First-principles data

crystal; system; theory; remark; ionisation potential from the bulk valence band maximum averaged over the two faces [eV]
a free-standing (111) film of 5 cation layers cut from monoclinic (P21/c) HfO2; with 4 H2O taken up on each face per 49 Å² cell; one-shot HSE06 on r2SCAN+rVV10 orbitals and geometries; "this method missed its lab check; sensitive to the arrangement of H; the k-mesh can miss a band edge"; 7.04